Simulation summary

BaIrNiZn [R3m, rhombohedral], Au incorporated on the Zn sublattice, 1 out of 8; PBEsol; substitution energy: 0.25 eV